First-principles data

r2SCAN+rVV10 predicts that monoclinic CdPb2O2Cl2 (space group C2/m) has a heat of formation of -1.4 eV per atom. r2SCAN meta-GGA gives monoclinic Sr2CN2Cl2 (space group C2/m) a heat of formation of -1.8 eV per atom. r2SCAN meta-GGA gives the (102) surface plane of tetragonal Pd2ScSi2 (space group I4/mmm) a specific surface energy of 1.5 J m⁻². r2SCAN meta-GGA predicts that orthorhombic NiLaSi2 (space group Cmcm) has a mass density of 5.85 g/cm^3, a signed distance to the hull of all other phases (positive above) of -25 meV per atom, a cohesive energy of the solid of 5.31 eV per atom and a DOS at EF of 0.41 per eV per atom. r2SCAN meta-GGA predicts that In3GaO6 (space group Ia-3) has a theoretical energy gap of 1.8 eV. diffusion Monte Carlo on cohesion (with LDA's fixed nodes) predicts that Rb2Sr3I8 (space group R-3m) has a diffusion Monte Carlo cohesive energy of 3.26 eV per atom. r2SCAN meta-GGA gives orthorhombic CaBa2O3 (space group Fddd) a B0 of 81 GPa. r2SCAN meta-GGA predicts that the (101) surface of V3Cr2 (space group I4/mmm) has a specific surface energy of 2.7 J m⁻².